{"formula": "reaction Ru(EtCp)* + O* → Ru* + cyclo[C(CH2CH3)(O)CHCHCHCH]* on Ru(10-15)", "xc": "optB88-vdW//rev-vdW-DF2", "remark": "this method puts whole depositions too far uphill", "reaction energy relative to isolated adsorbed species, without coadsorbate interactions [eV]": 1.76}
{"formula": "amorphous SiO₂ surface with an OH density of 4.1 nm⁻²", "case": "reaction OH* + aniline → NHPh* + H2O, 1.45 nm² supercell", "xc": "optB88-vdW//r2SCAN+rVV10", "remark": "not checked against measurements; one patch of a glass that a learned potential made; the slab has a lower form", "ΔE_rxn (separated reactants → separated products) [eV]": 0.40}
{"formula": "CH₃C(CH₂)CH₂_ads → TMM_ads + H_ads on the (111) face of Cu", "case": "tmm: trimethylenemethane", "xc": "optB88-vdW//rev-vdW-DF2", "remark": "not checked against measurements", "reaction energy relative to isolated adsorbed species, without coadsorbate interactions [eV]": 0.45}
{"formula": "clean Mo(110)", "case": "reaction Ru(EtCp)2 → C14H17Ru* + H* (by C-H scission; Ru(EtCp)2 = bis(ethylcyclopentadienyl)ruthenium) at a full inhibitor layer of ethanol (bound by EtOH → C2H5O* + ½ H2; 5.9 per nm²), 1.54 nm² supercell", "xc": "optB88-vdW//r2SCAN+rVV10", "remark": "not checked against measurements", "reaction energy with the products still adsorbed, referenced to the separated reactants [eV]": -0.23}
{"formula": "H-terminated Si(100)-(2×1), one H per surface dimer atom", "case": "reaction Si-H* + PH3 → Si-PH2* + H2, 1.18 nm² supercell", "xc": "optB88-vdW//r2SCAN+rVV10", "remark": "not checked against measurements", "reaction energy with the products still adsorbed, referenced to the separated reactants [eV]": -0.39, "ΔE_rxn (separated reactants → separated products) [eV]": -0.33, "ΔE_des (gaseous product) [eV]": 0.05}
{"formula": "the reaction CH3C(O)2CC(CH2)O* → CH3C(O)O* + CH2C(C)O* on Rh(211)", "xc": "rev-vdW-DF2", "remark": "not checked against measurements", "reaction energy relative to isolated adsorbed species, without coadsorbate interactions [eV]": -1.38}
{"formula": "amorphous Al₂O₃ surface with an OH density of 7.2 nm⁻²", "case": "reaction O-H* + MoO2Br2 → O-MoOBr2(OH)*, 1.11 nm² supercell", "xc": "r2SCAN+rVV10", "remark": "not checked against measurements; one patch of a glass that a learned potential made; the slab has a lower form", "reaction energy with the products still adsorbed, referenced to the separated reactants [eV]": -1.03}
{"formula": "clean W(110)", "case": "reaction HfCl4 → HfCl3* + Cl* at a full inhibitor layer of methanethiol (bound by MeSH → CH3S* + ½ H2; 8.1 per nm²), 1.48 nm² supercell", "xc": "optB88-vdW//r2SCAN+rVV10", "remark": "not checked against measurements; a product has no bond to the surface, and might desorb; other bonds change too; the inhibitors move aside, over an unknown barrier", "reaction energy with the products still adsorbed, referenced to the separated reactants [eV]": -0.81}
{"formula": "reaction Ti(CH3CH(CH3)OH)(CH3CH(CH3)O)3(NH)* → Ti(CH3CH(CH3)O)3(NH)* + CH3CH(CH3)OH* on N/Ti-terminated TiN(100)", "xc": "optB88-vdW//rev-vdW-DF2", "remark": "this method puts whole depositions too far uphill", "reaction energy relative to isolated adsorbed species, without coadsorbate interactions [eV]": -0.07}
{"formula": "vitreous CaMgSi₂O₆", "case": "reaction Ca-O + H2O → Ca-OH + H-O of one molecule with one Ca-O bond, at one 2.45 Å bond picked for a low transition state and for a low product, with the attacked Ca bonded to 5 O, and the leaving O to 1 Si, 1 Mg and 1 Ca at angles of 98° and 137° to the bond", "xc": "r2SCAN+rVV10", "remark": "this method missed its lab check on reaction energies; a learned potential made the glass; other bonds change too; the search is unsure in glasses with a metal", "energy of the product minus that of the free molecule plus the empty glass [eV]": -1.24}
{"formula": "dissociation of adsorbed SiH₂I₂ into adsorbed SiHI₂ and H on Ni/Si-terminated NiSi(111) at a preadsorbed Si coverage of 2.6 nm⁻²", "case": "surface cell area 1.16 nm²", "xc": "rev-vdW-DF2", "remark": "not checked against measurements", "reaction energy relative to isolated adsorbed species, without coadsorbate interactions [eV]": -0.73}
{"formula": "amorphous Si₃N₄ surface with 4.3 F/nm² and 4.3 NH/nm²", "case": "etch step (*N)3SiF + HF(g) → (*N)2SiF2 + *NH (HF breaking the Si-N back bond), at the silicon atom that originally has one 1.58 Å Si-F bond and 1.73, 1.77 and 1.80 Å Si-N bonds, losing the 1.80 Å bond, 1.16 nm² per cell", "xc": "r2SCAN+rVV10", "remark": "not checked against measurements; its edge-sharing tetrahedra may be unusually reactive; one patch of a glass that a learned potential made; one site of one small amorphous model; the surface is metastable, as it has a lower form", "energy of reaction (infinitely separated reactants to product) [eV]": -2.05}
{"formula": "m-HfO₂(1̄11) surface with mixed hydroxylation, 2.3 bridging and 2.3 terminal OH per nm²", "case": "reaction O-Hf(C5H5)(NMe2)2* + OH → O-Hf(C5H5)(NMe2)(OH)* + NMe2 (ligand's substitution by a radical; following O-H* + HfCp(NMe2)3 → O-Hf(C5H5)(NMe2)2* + HNMe2; the grafted Hf is bonded to two O of the surface), 1.31 nm² surface cell", "xc": "HSE06-D3(BJ)//r2SCAN+rVV10", "remark": "not checked against measurements", "ΔE_rxn from the separated reactants to the separated products [eV]": -2.09}